First-principles data

Formula  Symmetry  Theory  Result
C$_{32}$H$_{26}$Mn$_{2}$N$_{4}$O$_{10}$  P$\bar{1}$  r²SCAN+rVV10  nearest neighbours (H–O) 0.98 Å; nearest neighbours (H–C) 1.08 Å; nearest neighbours (C–O) 1.24 Å; nearest neighbours (N–C) 1.33 Å; nearest neighbours (C–C) 1.36 Å; nearest neighbours (Mn–O) 2.08 Å
CsNbF$_{6}$  R$\bar{3}$  DFT (r2SCAN)  nearest neighbours (Nb–F) 1.91 Å; nearest neighbours (Cs–F) 3.11 Å
Rb2ThF7  C2/c  DFT (r2SCAN)  nearest neighbours (F–F) 1.99 Å; nearest neighbours (Th–F) 2.24 Å; nearest neighbours (Rb–F) 2.78 Å
PdAgAu$_{6}$  P4/mmm  DFT (r2SCAN)  nearest neighbours (Au–Au) 2.86 Å; nearest neighbours (Ag–Au) 2.88 Å; nearest neighbours (Pd–Au) 2.88 Å
K$_{3}$TiOF$_{5}$  Cm  DFT (r2SCAN)  nearest neighbours (Ti–O) 1.70 Å; nearest neighbours (Ti–F) 1.93 Å; nearest neighbours (K–F) 2.54 Å
KPuSnCl$_{6}$  P4$_{2}$nm  r²SCAN+U  nearest neighbours (Pu–Cl) 2.73 Å; nearest neighbours (Sn–Cl) 2.83 Å; nearest neighbours (K–Cl) 3.03 Å
PrCuAl$_{3}$  I4mm  DFT (r2SCAN)  nearest neighbours (Cu–Al) 2.40 Å; nearest neighbours (Pr–Al) 3.16 Å
Cs$_{2}$TlTiBr$_{6}$  P$\bar{1}$  r²SCAN+U+rVV10  nearest neighbours (Ti–Br) 2.59 Å; nearest neighbours (Tl–Br) 3.14 Å; nearest neighbours (Cs–Br) 3.66 Å
Gd$_{3}$Mg$_{3}$PtGe$_{2}$  P$\bar{6}$2m  DFT (r2SCAN)  nearest neighbours (Mg–Pt) 2.77 Å; nearest neighbours (Mg–Ge) 2.84 Å; nearest neighbours (Gd–Pt) 3.01 Å
YAgAu  Cmcm  DFT (r2SCAN)  nearest neighbours (Ag–Ag) 2.94 Å; nearest neighbours (Y–Au) 2.96 Å
La$_{4}$Ge$_{3}$Si  Pmm2  DFT (r2SCAN)  nearest neighbours (Ge–Si) 2.61 Å; nearest neighbours (Ge–Ge) 2.66 Å; nearest neighbours (La–Ge) 3.16 Å; nearest neighbours (La–Si) 3.17 Å
Ba$_{2}$Au$_{4}$In$_{3}$Bi  P$\bar{4}$m2  DFT (r2SCAN)  nearest neighbours (Au–In) 2.71 Å; nearest neighbours (Au–Bi) 2.93 Å; nearest neighbours (Ba–Au) 3.63 Å
TaRhCuGa  F-43m  DFT (r2SCAN)  nearest neighbours (Rh–Ga) 2.65 Å; nearest neighbours (Ta–Cu) 2.65 Å; nearest neighbours (Ta–Rh) 2.65 Å
CsCuTcBr$_{6}$  P312  r²SCAN+rVV10  nearest neighbours (Tc–Br) 2.52 Å; nearest neighbours (Cu–Br) 2.62 Å; nearest neighbours (Cs–Br) 3.56 Å
K$_{3}$InCl$_{4}$  Cmmm  r²SCAN+rVV10  nearest neighbours (K–Cl) 3.09 Å; nearest neighbours (In–Cl) 3.16 Å
Yb$_{3}$AuIn$_{3}$Ge$_{2}$  P$\bar{6}$2m  DFT (r2SCAN)  nearest neighbours (In–Ge) 2.81 Å; nearest neighbours (Au–In) 2.86 Å; nearest neighbours (Yb–Au) 3.07 Å
LaY6Te8  Fm-3m  r²SCAN+rVV10  nearest neighbours (Y–Te) 3.07 Å; nearest neighbours (La–Te) 3.23 Å
Sr$_{5}$Ga$_{3}$  I4/mcm  DFT (r2SCAN)  nearest neighbours (Ga–Ga) 2.44 Å; nearest neighbours (Sr–Ga) 3.39 Å
Tl3CeCl7  Cm  r²SCAN+rVV10  nearest neighbours (Ce–Cl) 2.65 Å; nearest neighbours (Tl–Cl) 3.05 Å
Pr$_{7}$Pt$_{3}$  P6$_{3}$mc  DFT (r2SCAN)  nearest neighbours (Pr–Pt) 2.93 Å
SrSnOTe  Pbcm  r²SCAN+rVV10  nearest neighbours (Sn–O) 2.10 Å; nearest neighbours (Sr–O) 2.58 Å; nearest neighbours (Sn–Te) 2.87 Å
Sc$_{10}$Al$_{3}$Sb$_{3}$  P$\bar{6}$2m  DFT (r2SCAN)  nearest neighbours (Sc–Al) 2.86 Å; nearest neighbours (Sc–Sb) 2.88 Å; nearest neighbours (Sc–Sc) 2.89 Å
LaY$_{2}$Te$_{3}$  Immm  r²SCAN+rVV10  nearest neighbours (Y–Te) 3.04 Å; nearest neighbours (La–Te) 3.12 Å
Rb$_{3}$Ru$_{2}$Cl$_{9}$  P6$_{3}$/mmc  r²SCAN+rVV10  nearest neighbours (Ru–Cl) 2.34 Å; nearest neighbours (Rb–Cl) 3.37 Å